Computed values

clean Cu(111), ordered monolayer of the carboxylic acid C13H10O2 (R-COOH → RCOO* + ½ H2, R = biphenyl-4-yl), packing density 3.64 molecules/nm², 1 per supercell by rev-vdW-DF2 (remark: this kind of calculation missed its lab check) => monolayer thickness (from the uncoated surface's top atom to the molecules', not counting H) 9.6 Å
bare W(110), ordered monolayer of the thiol C12H26S (R-SH → RS* + ½ H2, R = dodecyl), 4.72 molecules per nm², 1 per cell by rev-vdW-DF2 (remark: this kind of calculation missed its lab check) => monolayer thickness (from the uncoated surface's top atom to the molecules', not counting H) 14.8 Å
bare Mo(110), ordered monolayer of the carboxylic acid C12H24O2 (R-COOH → RCOO* + ½ H2, R = undecyl), 3.58 molecules per nm², 1 per cell by rev-vdW-DF2 (remark: this kind of calculation missed its lab check; a carboxylate has bent over, and binds through its carbon too) => monolayer thickness (from the uncoated surface's top atom to the molecules', not counting H) 11.2 Å
H-passivated Si(100)-2×1 surface with H–Si–Si–H dimers, ordered monolayer of the alkene C8H7F9 (Si-H* + R-CH=CH2 → Si-CH2CH2R*, R = 1H,1H,2H,2H-perfluorohexyl), packing density 2.26 molecules/nm², 2 per supercell by rev-vdW-DF2 (remark: this kind of calculation missed its lab check) => monolayer thickness (from the uncoated surface's top atom to the molecules', not counting H) 7.3 Å
TiO2 (anatase, (101) surface, no adsorbates), ordered monolayer of the thiol C12H10S (R-SH → RS* + H*, R = biphenyl-4-yl, H* on a surface anion), packing density 5.17 molecules/nm², 2 per supercell by rev-vdW-DF2 (remark: this kind of calculation missed its lab check) => monolayer thickness (from the uncoated surface's top atom to the molecules', not counting H) 10.1 Å
clean (-111) surface of monoclinic HfO2, ordered monolayer of the amine C6H7N (R-NH2 → RNH2*, R = phenyl), packing density 4.58 molecules/nm², 2 per supercell by rev-vdW-DF2 (remark: this kind of calculation missed its lab check; protons moved, so the layer isn't quite the equation's product) => monolayer thickness (from the uncoated surface's top atom to the molecules', not counting H) 4.9 Å
clean Pt(111), ordered monolayer of the thiol C6H6S (R-SH → RS* + ½ H2, R = phenyl), packing density 3.75 molecules/nm², 1 per supercell by rev-vdW-DF2 (remark: this kind of calculation missed its lab check) => monolayer thickness (from the uncoated surface's top atom to the molecules', not counting H) 5.2 Å
uncoated Cu2O(111) substrate, ordered monolayer of the sulfonic acid C4H10O3S (R-SO3H → RSO3* + H*, R = butyl, H* on a surface anion), packing density 4.84 molecules/nm², 3 per supercell by rev-vdW-DF2 (remark: this kind of calculation missed its lab check; a non-stoichiometric surface may be more stable; not every molecule is bonded to the surface; protons moved, so the layer isn't quite the equation's product; includes a rearrangement of the surface) => monolayer thickness (from the uncoated surface's top atom to the molecules', not counting H) 7.5 Å
uncoated TiN(100) substrate, ordered monolayer of the thiol C2H6S (R-SH → RS* + ½ H2, R = ethyl), packing density 4.48 molecules/nm², 2 per supercell by rev-vdW-DF2 (remark: this kind of calculation missed its lab check) => monolayer thickness (from the uncoated surface's top atom to the molecules', not counting H) 4.1 Å
clean Ru(0001), ordered monolayer of the thiol C12H23F3S (R-SH → RS* + ½ H2, R = 12,12,12-trifluorododecyl), packing density 4.54 molecules/nm², 2 per supercell by rev-vdW-DF2 (remark: this kind of calculation missed its lab check) => monolayer thickness (from the uncoated surface's top atom to the molecules', not counting H) 14.9 Å
hydroxylated α-Al2O3(0001), with 15.3 bridging OH per nm², ordered monolayer of the silanetriol C11H26O3Si (O-H* + R-Si(OH)3 → O-Si(OH)2R* + H2O, R = undecyl), 5.11 molecules per nm², 1 per cell by rev-vdW-DF2 (remark: this kind of calculation missed its lab check; the silanes aren't cross-linked) => monolayer thickness (from the uncoated surface's top atom to the molecules', not counting H) 15.9 Å
bare Ir(111), ordered monolayer of the thiol C4H10S (R-SH → RS* + ½ H2, R = butyl), 3.93 molecules per nm², 1 per cell by rev-vdW-DF2 (remark: this kind of calculation missed its lab check) => monolayer thickness (from the uncoated surface's top atom to the molecules', not counting H) 5.4 Å
clean Co(0001), ordered monolayer of the phosphonic acid C8H19O3P (R-PO(OH)2 → RPO3* + H2, R = octyl), packing density 4.76 molecules/nm², 1 per supercell by rev-vdW-DF2 (remark: this kind of calculation missed its lab check) => monolayer thickness (from the uncoated surface's top atom to the molecules', not counting H) 10.9 Å
bare Au(111), ordered monolayer of the carboxylic acid C19H38O2 (R-COOH → RCOO* + ½ H2, R = octadecyl), 5.49 molecules per nm², 2 per cell by rev-vdW-DF2 (remark: this kind of calculation missed its lab check; without the herringbone reconstruction) => monolayer thickness (from the uncoated surface's top atom to the molecules', not counting H) 23.1 Å
α-quartz SiO2(0001) surface with a geminal silanol density of 9.7 nm⁻², ordered monolayer of the aminosilane C15H35NSi (O-H* + R-SiMe2(NMe2) → O-SiMe2R* + HNMe2, R = undecyl), packing density 1.95 molecules/nm², 2 per supercell by rev-vdW-DF2 (remark: this kind of calculation missed its lab check) => monolayer thickness (from the uncoated surface's top atom to the molecules', not counting H) 8.1 Å
clean (001) surface of monoclinic WO3, ordered monolayer of the thiol C8H18S (R-SH → RS* + H*, R = octyl, H* on a surface anion), packing density 3.69 molecules/nm², 2 per supercell by rev-vdW-DF2 (remark: this kind of calculation missed its lab check; protons moved, so the layer isn't quite the equation's product) => monolayer thickness (from the uncoated surface's top atom to the molecules', not counting H) 7.3 Å
bare wurtzite ZnO(10-10), ordered monolayer of the phosphonic acid C7H9O3P (R-PO(OH)2 → RPO3H* + H*, R = benzyl, H* on a surface anion), packing density 3.98 molecules/nm², 2 per supercell by rev-vdW-DF2 (remark: this kind of calculation missed its lab check; protons moved, so the layer isn't quite the equation's product) => monolayer thickness (from the uncoated surface's top atom to the molecules', not counting H) 7.2 Å